Computed values

1. BAs (F-43m), Bi on As's site at the coherent twin boundary on (111), a rotation twin, charge 0: r2SCAN (VASP) relaxation volume far from the fault 11.7 Å³
2. tetragonal (P42/nmc) Hf0.25Zr0.75O2, stress-free, one quasi-random Zr24Hf8O64 cell: DFT-r2SCAN (remark: the same calculation in r2SCAN+rVV10 missed its lab check) direction-averaged clamped-strain static permittivity 65.2, ε_min^S (static, smallest principal value) 17.7, intermediate principal static dielectric constant at constant strain 87.6, highest principal static relative permittivity at constant strain 90.2
3. magnesium monoxide (Fm-3m, cubic), B substitutional on Mg (B(Mg)), 1×10²⁰ cm⁻³ defects in the +1 charge state, B displaced from the lattice site on relaxation, without phonon–carrier scattering: HSE06 (partly with r2SCAN force constants) + T-matrix and Boltzmann transport (remark: the same calculation in r2SCAN missed its lab check on dopants that give free carriers; the defect's scattering is probably a little low) mean inverse phonon lifetime at 2 THz from defect-induced force-constant changes alone 1.2 ns⁻¹, mean inverse phonon lifetime at 3 THz from defect-induced force-constant changes alone 5.9 ns⁻¹, mean inverse phonon lifetime at 4 THz from defect-induced force-constant changes alone 20 ns⁻¹, mean inverse phonon lifetime at 6 THz from defect-induced force-constant changes alone 190 ns⁻¹, mean inverse phonon lifetime at 8 THz from defect-induced force-constant changes alone 150 ns⁻¹, mean inverse phonon lifetime at 12 THz from defect-induced force-constant changes alone 210 ns⁻¹
4. dissociative electron attachment to gas-phase LaI2(OH) forming OH⁻ and LaI2: r2SCAN-D4//ωB97X-D3(BJ) (remark: not checked against measurements) thermochemical threshold at 0 K 3.78 eV